Simulation summary

## BiCu3 (space group P63/mmc, no. 194)
PBEsol results
average volume per atom: 15.6 Å³/atom

## CsBH2F2 (space group Imm2, no. 44)
r2SCAN results
average volume per atom: 17.3 Å³/atom